formula & symmetry & system & method & N(E) within ~0.2 eV of E$_{F}$ [states/eV per atom] & strain energy E$_{s}$ [meV atom⁻¹] & average in-plane normal stress (+ tensile, − compressive) [GPa] \\
\hline
ordered Si$_{0.5}$Ge$_{0.25}$Sn$_{0.25}$ & P3m1 & -1.2% (10-10) biaxial strain & PBE & 0.029 & 3.349 & -1.773 \\